Simulation summary

clean ruthenium (0001) versus OH-terminated amorphous SiO2 (4.1 OH/nm²), initial uptake of tricarbonyl(trimethylenemethane)ruthenium after the inhibitor pentanenitrile (100 Pa; a layer with a one-molecule gap in each cell wherever it stays), gas-phase precursor at a pressure of 10 Pa by transition-state theory on optB88-vdW//r2SCAN+rVV10 (no better than guessing on published processes) (remark: r2SCAN+rVV10 missed its lab check on sticking probabilities; first steps on ideal surfaces, not a film's selectivity; one patch of a glass that a learned potential made; the limits are for a further step that takes 1 s or no time; the reference surface relaxed to a lower form; the slab has a lower form; this approach missed its lab check on selectivity; uptake on Ru(0001) may be too high) → minimum log10 ratio of the uptake rate on Ru(0001) to that on SiO2 at 350 °C 4.8, upper bound on log10 of the uptake-rate ratio, Ru(0001) to SiO2, at 350 °C 8.7